Zr$_2$MnCoIr$_2$Al$_2$ (P$\bar{4}$m2) by DFT-r2SCAN -> iridium 5d occupation number per atom 8.0, E$_F$-referenced center of mass of the occupied Ir 5d partial DOS -3.33 eV, aluminum 3p occupation number per atom 2.5, E$_F$-referenced center of mass of the occupied Al 3p partial DOS -3.51 eV
V$_2$WFe (Pmma) by DFT-r2SCAN -> vanadium 3d occupation number per atom 3.9, E$_F$-referenced center of mass of the occupied V 3d partial DOS -2.02 eV, tungsten 5d occupation number per atom 5.1, E$_F$-referenced center of mass of the occupied W 5d partial DOS -2.47 eV, iron 3d occupation number per atom 6.7, E$_F$-referenced center of mass of the occupied Fe 3d partial DOS -2.77 eV
AgScTe$_3$ (P2$_1$/m) by r2SCAN+rVV10 -> DOS at the Fermi level 0.084 per eV per atom
Zr$_6$CoS$_2$ (Pnnm) by DFT-r2SCAN -> ρ × λ (worst axis) 66.1 ×10⁻¹⁶ Ω m²
C$_8$H$_8$Cu$_3$I$_3$N$_6$S (P$\bar{1}$) by r2SCAN+rVV10 -> density of states effective mass of holes 7.8 m_e, effective density of states for holes at T = 300 K 5.5e+20 cm⁻³, energy separation between the two highest valence bands 0.10 eV
KPN2 (I-42d) by DFT-HSE06 -> theoretical bandgap energy 5.27 eV
Ba$_3$SrO$_4$ (Cmmm) by GW (G0W0 from r2SCAN) -> theoretical bandgap energy 3.96 eV
Ti4GeSi7 (P-1) by DFT-r2SCAN -> ħω_p 2.95 eV, root-mean-square Fermi velocity 4.54 ×10⁵ m/s, λ × ρ$_0$ 27.0 ×10⁻¹⁶ Ω m², smallest intraband plasma frequency 2.06 eV, Drude plasma energy (maximum over directions) 3.37 eV, ρλ along the most favorable axis 21.5 ×10⁻¹⁶ Ω m²
Pd2PtTe4 (C2/m) by DFT-r2SCAN -> DOS at the Fermi level 0.47 per eV per atom
Y$_6$Ag$_5$ (Immm) by DFT-r2SCAN -> V/N 25.4 Å³/atom
Na$_4$Mn$_2$(P$_2$O$_7$)F$_6$ (P2/c) by r2SCAN+U shifted to the HSE06 gap -> n$_b$(589 nm) 1.55, RI at 589 nm (vibration direction 61° from a) 1.55, refractive index at 21° from [001] at a wavelength of 589 nm 1.63
Tm3Fe4Ge4 (Immm) by DFT-r2SCAN (remark: 4f levels left out) -> theoretical bandgap energy 0.00 eV
Ba$_2$Ca$_2$Rh (C2/m) by r2SCAN+rVV10 -> magnetization M 0.04 Bohr magnetons per atom
C$_{22}$H$_{16}$N$_6$O$_{10}$Zn (P$\bar{1}$) by DFT-HSE06 -> theoretical direct gap E$_g$^dir 3.32 eV, theoretical E$_g$^SOC 3.22 eV
YMg2Ga3 (P-3m1) by DFT-r2SCAN -> ΔH$_f$ -0.34 eV/atom
SrUZrS$_6$ (P$\bar{3}$1c) by r2SCAN+rVV10 -> average Bader volume per Sr atom 19.7 Å³, average Bader volume per U atom 17.3 Å³, average Bader volume per Zr atom 12.5 Å³, average Bader volume per S atom 31.3 Å³